Computed values

- intermetallic AuInBi (P3m1), neutral interstitial Au (Au_i), relative to the pure elements, supercell of 36 atoms: DFT (r2SCAN) defect formation enthalpy ΔHf 0.75 eV
- intermetallic CsKZnSn (Ama2): PET-OMAD-S (machine-learned potential) bulk modulus B0 13 GPa
- skippenite (Bi2Se2Te), Si-for-Se substitution (Si_Se), 1 out of 14: r2SCAN+D3(BJ) cell length a 4.233 Å, lattice constant c 29.33 Å, ⟨d⟩ from the doped site to its 3 NNs 2.835 Å, relative change in volume per atom -2.222 %
- Ag2CdSiSSe3 (Cm), (010) surface, 4.1 Å film: HISS electron affinity (EA) 3.12 eV
- CeRu2P2 (cerium ruthenium phosphide) (I4/mmm), (100) facet, d_slab = 6.0 Å: DFT (PBEsol) (remark: doubtful: the cell's symmetry or starting geometry may have kept it from a lower structure) DOS near EF (about ±0.2 eV) 1.445 states/eV per atom
- ZrP2S6 (P42/m), C-for-P substitution (C_P), 1 out of 8: BLYP (remark: doubtful: it includes the strain energy of another functional's geometry) substitutional energy 2.42 eV
- Pb7Se4Te3 (Immm), neutral Pb-on-Se antisite (Pb_Se) (site 2 of 2), 28-site supercell: DFT (r2SCAN) mean outward relaxation of the nearest neighbours around the defect 0.053 Å, maximum atomic displacement in the host lattice 0.094 Å
- BaPdZn2 (Cmcm), (110) surface, 11.8 Å film: OFR2 DOS near EF (about ±0.2 eV) 0.496 states/eV per atom
- NaLi2BiO4 (Fmmm): DFT (r2SCAN) median optical transition energy E_med 5.778 eV, ΔE_mix vs. I4/mmm Li3BiO4 and I4/mmm Na3BiO4 17.09 meV atom⁻¹
- intermetallic Ag7Sn (Fm-3m), Pb-for-Sn substitution (Pb_Sn), 1 out of 4: DFT (PBEsol) substitutional energy 0.65 eV
- SnAg2STe2 (Cm), Se-for-Te substitution (Se_Te), 1 out of 12: PBEsol+D3 calculated energy gap between occupied and unoccupied states 0.000 eV
- heterogenite (HCoO2) (R-3m), neutral Co-site vacancy (V_Co), 64-site supercell: DFT (r2SCAN) (remark: doubtful: the cell's symmetry or starting geometry may have kept it from a lower structure) largest atomic spin magnetic moment 0.274 Bohr magnetons
- MgIn5Se8 (magnesium indium selenide) (I-4m2), neutral interstitial N atom (N_i), relative to the pure elements, supercell of 28 atoms: DFT (PBEsol) (remark: doubtful: it relaxed to a cell whose proportions differ from the given one's by over 8%) defect formation enthalpy ΔHf 2.06 eV
- TiTe2 (titanium ditelluride) (R-3m): DFT (r2SCAN) DOS near EF (about ±0.2 eV) 0.412 states/eV per atom, mean magnitude of the group velocity on the Fermi surface 4.042 10⁵ m/s
- L12 Ni3Ge (Pm-3m), Ga substituting for Ge, 25% Ga: revTPSS DOS near EF (about ±0.4 eV) 0.815 states/eV per atom
- intermetallic WRh5 (P-62m), (10-10) facet, d_slab = 8.1 Å: DFT (r2SCAN) DOS near EF (about ±0.2 eV) 1.400 states/eV per atom
- SrLa4Pt4, (100) film, about 10 Å thick (on the ordered crystal's own axes): hybrid DFT (HSE06) DOS near EF (about ±0.2 eV) 0.511 states/eV per atom
- Nb3As2P (Imm2), neutral P-on-As antisite (P_As) (site 2 of 3), relative to the pure elements, supercell of 36 atoms: SevenNet-0 (machine-learned potential) defect formation enthalpy ΔHf -0.60 eV
- SnGe2SSe2 (P3m1), neutral Sn-site vacancy (V_Sn) (next to 6 Se), relative to the pure elements, supercell of 36 atoms: DFT (PBEsol) (remark: doubtful: it relaxed to a cell whose proportions differ from the given one's by over 8%) defect formation enthalpy ΔHf 0.86 eV
- RhPt2Zn (R-3m), (10-10) surface, 7.9 Å film: DFT (r2SCAN) mean NN distance 2.592 Å, slab thickness between the outermost nuclei 7.325 Å, shortest interatomic distance d_min 2.539 Å
- Rh4Zn3Sb (rhodium zinc antimonide) (I4/mmm): DFT (PBEsol) average volume per atom 13.9 Å^3/atom
- In5As2Sb3 (C2/m): DFT (r2SCAN) DOS near EF (about ±0.4 eV) 0.502 states/eV per atom
- MgPSe3 (R-3), isolated sheet, number of layers: 2: DFT (LDA) IP 6.13 eV
- intermetallic HfTi3Mn2 (P4/mmm): HISS average volume per atom 15.4 Å^3/atom